DFT results

Crystal  Theory  Cell volume per atom [Å³ per atom]
NZP-type KZr$_2$(AsO$_4$)$_3$  r2SCAN+rVV10  16.3